DFT results

- RuRhCo2 (space group Cm): DFT-PBE lattice constant a 9.475 Å, lattice constant b 2.649 Å, lattice constant c 4.483 Å, density 10.75 g/cm³, mean distance to the nearest neighbour 2.545 Å, β of the conventional cell 117.9 °
- Al2PSb (space group P-4m2): hybrid DFT (HSE06) calculated band gap 1.27 eV
- BaPbBr6 (space group R-3m): DFT-PBEsol density 4.997 g/cm³, mean distance to the nearest neighbour 2.825 Å, lattice constant a 10.38 Å, lattice constant c 8.796 Å, mean distance from the Br site to its first shell of neighbours 2.737 Å
- In3AlP4 (space group R3m), on the lattice of In3AlAs4: DFT-PBEsol mean distance to the nearest neighbour 2.558 Å, mean distance from the P site to its 4 nearest neighbours 2.594 Å
- AlB3N4 (space group Imm2), at 0.5 GPa: PBE+D3(BJ) longest distance from Al to its first shell of neighbours 1.698 Å, change in volume -1.579 %
- MnAl2Te4 (space group Fmm2), -1.6% biaxial strain in the (001) plane: DFT-PBE mean electron effective mass 0.61 electron masses
- GaAlAs2 (space group Pmn21): DFT-PBE volume 23.7 Å³ per atom
- TlInNP (space group R3m), at 3 GPa: DFT (LDA) volume 20.0 Å³ per atom
- KSnI2Br (space group Amm2): DFT-PBEsol volume 44.1 Å³ per atom
- Ti3VO8 (space group C222), -2% uniaxial strain along [100]: DFT-PBE largest spin moment on one atom 0.838 μB
- Cd3Ga2O6 (space group R3m), -1.5% uniaxial strain along [11-20]: DFT-PBEsol energy relative to the unstrained cell 0.342 meV/atom, uniaxial stress, positive in tension -0.528 GPa
- CuNi4FeS8 (space group F-43m): PET-OMAD-S (machine-learned potential) volume 14.4 Å³ per atom